First-principles data

At the r²SCAN level, an Au atom dissolved interstitially in amorphous SiO2 (charge +2, mean over cells' lowest sites) (remark: this method missed its lab check; a learned potential made the glass) shows a distance from Au to its nearest neighbor of 2.05 Å.